Simulation summary

Formula, System, Method, Mn Bader charge [e], net Bader charge of all ligands [e], Displacement of the Mn atom away from the surface [Å], Shortest bond distance from the Mn atom to the surface [Å], Remaining back-bond count of the Mn atom to the surface
MnCl2(10-14) surface, "top Mn atom (originally bonded to 5 Cl) carrying 1 CNCH3, 1.58 nm² cell", r²SCAN+rVV10, 1.43, 0.06, 0.38, 2.43, 3